We ran r²SCAN on Mg6 S1 Se5 [No. 157] and found that its D_calc is 3.103 g/cm³, its mean nearest-neighbor separation is 2.521 angstrom, its a-axis lattice constant is 7.245 angstrom, its lattice parameter c is 6.743 angstrom and its average distance between Mg and its 4 nearest neighbours is 2.552 angstrom.

When a neutral Li interstitial in In4As3Sb [Pmm2] (32-atom cell, from the pure elements) is calculated with MS-B86bl (remark: doubtful: it includes the strain energy of another functional's geometry), the E_form is -0.48 eV.

When neutral Rh(Ge) in Al6 Ge2 Rh1 [No. 157] (periodic cell with 54 atoms) is calculated with r²SCAN, the N(E) within ~0.4 eV of EF is 0.247 states/eV per atom.

We ran MACE-MPA-0 (machine-learned potential) on the (100) surface of InGa4Sb5 [I-4] (14.7 Å film) and found that its surface energy per unit area is 0.57 J/m2.